{"compound": "the reaction Rh(acac)3* + O* → Rh(acac)2* + CH3C(O)2CHC(CH3)O* on Rh(100)", "system": "acac: acetylacetonate", "method": "r2SCAN+rVV10//rev-vdW-DF2", "remark": "this method puts whole depositions too far uphill", "energy of reaction with all species adsorbed separately [eV]": -1.50}
{"compound": "OH-terminated amorphous SiO2 (4.1 OH/nm²)", "system": "reaction O-H* + O-Ni(iPr-amd)* → (O)2Ni* + HiPr-amd (later ligand exchange; following O-H* + Ni(iPr-amd)2 → O-Ni(iPr-amd)* + HiPr-amd; the grafted Ni is bonded to one O of the surface; iPr-amd = N,N'-diisopropylacetamidinato), 1.45 nm² supercell", "method": "rev-vdW-DF2//r2SCAN+rVV10", "remark": "not checked against measurements; one patch of a glass that a learned potential made", "E_rxn to the isolated products, best site sampled [eV]": 2.12}